formula & space group & method & theoretical band gap [eV] \\
\hline
Cd2WMoO8 & P2 & HSE & 3.90 \\